Computed values

When the band of the O-H stretch of weakly hydrogen-bonded OH bonded to Hf and Si (one mode per cell) at the reacting site after the step O-HfI3* + H2S → O-HfI2(SH)* + HI (earlier: HfI4 binds at O-H and loses I as HI) on OH-terminated α-cristobalite SiO2(101) with 4.9 single Si-OH groups per nm² (cell covering 1.6 square nanometres) is calculated with r2SCAN+rVV10 (remark: not checked against measurements; the product may have lower forms), the IR band intensity per simulation cell (electric field along the surface normal) is 0.9 km/mol.